amorphous InGaZnO4 quenched at 270 K/ps, Ga atom (bonded to 4 O at 1.79 to 1.89 Å) (the higher in coupling of 2 such), defect-free quenched configuration #2; r2SCAN with semicore states (remark: such values missed their lab check; a learned potential made the glass; the sign means little, as η is near 1); ⁷¹Ga NMR quadrupolar coupling parameter C_Q 25.4 MHz
a-InGaZnO (In:Ga:Zn = 3:2:1), Ga atom (bonded to 4 O; 3.21 Å from the defect) at interstitial H (charge -1; as H on metal; nearest metals Ga at 1.6 Å, In at 2.5 Å, In at 2.7 Å, Ga at 3.2 Å and Ga at 3.3 Å); LAK on r2SCAN geometries (remark: such values missed their lab check; a learned potential made the glass; usually not the lowest form at this charge; includes a lasting rearrangement of the glass); ⁷¹Ga NMR quadrupolar coupling parameter C_Q -18.0 MHz
amorphous In-Ga-Zn oxide (In:Ga:Zn = 1:2:1), Ga atom (bonded to 5 O; to 4 O without the defect; 3.62 Å from the defect) at an O vacancy (charge +2; the missing O was bonded to 3 Ga; nearest metals Ga at 2.5 Å, Ga at 2.6 Å, Ga at 2.8 Å, Zn at 3.5 Å and Ga at 3.6 Å); HSE06 on r2SCAN geometries (remark: such values missed their lab check; a learned potential made the glass; includes a lasting rearrangement of the glass); ⁷¹Ga NMR quadrupolar coupling parameter C_Q -15.5 MHz
a-InGaZnO (In:Ga:Zn = 2:2:1), Ga atom (bonded to 4 O; 2.97 Å from the defect) at interstitial H (charge +1; as a hydroxyl; nearest metals Zn at 2.4 Å, Zn at 2.6 Å, In at 2.7 Å, In at 2.7 Å and In at 2.8 Å); r²SCAN (remark: such values missed their lab check; a learned potential made the glass); ⁷¹Ga NMR quadrupolar coupling parameter C_Q 13.7 MHz; asymmetry parameter η of the electric field gradient tensor 0.14